Simulation summary

DFT-r2SCAN gives the S_O–F_i complex in monoclinic HfO2 (charge -1, on the O site with 3 Hf at 2.04 to 2.14 Å, atom: F with 3 Hf at 2.14 to 2.55 Å, 5 O at 2.26 to 2.58 Å and 1 S at 2.61 Å, part of the defect) a Bader charge of F (ground state) of -0.80 e.
r²SCAN on r²SCAN+rVV10 geometries predicts that an F atom (bonded to Ti; F-Ti 1.76 Å) of intact adsorbed TiF4 on bare CoSi2(111), ending in a Si-Co-Si trilayer (coverage 0.91 per nm²) has a Bader charge of F (ground state) of -0.62 e, a Bader charge of F (with the core hole, counting its charge) of 0.02 e and an adsorbate's gain of Bader electrons with the core hole (which overstates the charge transfer) of 0.65.
r²SCAN on r²SCAN+rVV10 geometries gives an F atom (bonded to Mo; F-Mo 1.82 Å; one of 4 alike) of intact adsorbed MoF6 on a-Al2O3 with F coverage of 7.2 nm⁻² (adsorption density 0.90 nm⁻²) (remark: one small patch, and a learned potential made the glass; the surface is metastable, as it has a lower form; at best metastable, as a reacted form is lower; less sure, as electrons probably drifted into a level that the hole pulls down) a Bader charge of F (with the core hole, counting its charge) of 0.07 e and an adsorbate's gain of Bader electrons with the core hole (which overstates the charge transfer) of 0.43.
r²SCAN on r²SCAN+rVV10 geometries gives an F atom (in F5Mo; bonded to Mo) of reacted MoF6 (split into F5Mo (on Al and Ru) and F (on Al and Ru)) on RuAl(110) (clean surface) (adsorption density 1.00 nm⁻²) (remark: other products may be lower) a Bader charge of F (ground state) of -0.59 e, a Bader charge of F (with the core hole, counting its charge) of 0.02 e and an adsorbate's gain of Bader electrons with the core hole (which overstates the charge transfer) of 0.75.
r²SCAN on r²SCAN+rVV10 geometries predicts that an F atom (in F5Mo; bonded to Mo, and to 2 Co of the surface; one of 2 alike) of the adsorbed product of the step MoF6 → MoF5* + F* on adsorbate-free Co (0001) facet (adsorption density 1.19 nm⁻²) (remark: the product may have lower forms) has a Bader charge of F (ground state) of -0.71 e, a Bader charge of F (with the core hole, counting its charge) of -0.06 e and an adsorbate's gain of Bader electrons with the core hole (which overstates the charge transfer) of 0.56.
r²SCAN on r²SCAN+rVV10 geometries predicts that an F atom (bonded to Si, and to Zn of the surface) of intact adsorbed SiF4 on pristine am-InGaZnO4 surface (adsorption density 0.86 nm⁻²) (remark: one small patch, and a learned potential made the glass) has a Bader charge of F (ground state) of -0.81 e, a Bader charge of F (with the core hole, counting its charge) of -0.03 e and an adsorbate's gain of Bader electrons with the core hole (which overstates the charge transfer) of 0.20.
DFT-r2SCAN gives the V_Ti–F complex in TiSi [Pnma] (F coordinated by 3 Ti and 3 Si) a Bader charge of F of -0.84 e and a Bader volume of F of 10.1 Å³.
r²SCAN on r²SCAN+rVV10 geometries predicts that a surface F atom (bonded to Ti; level with the surface's top heavy atom; one of 6 alike) of fluorinated anatase TiO2(101), with 5.2 terminal F and 5.2 bridging F per nm² has a Bader charge of F (ground state) of -0.56 e and a Bader charge of F (with the core hole, counting its charge) of 0.06 e.